Computed values

- L1₂ Al3Sc Σ11 (113)[1-10] symmetric tilt grain boundary with Cu replacing Al, solute coverage 0.9 atoms/nm²: DFT-r2SCAN (remark: not checked against measurements; the solute's site lies off the boundary plane) segregation energy from the same sort of site in bulk Al3Sc (negative if bound) (most stable site) 0.11 eV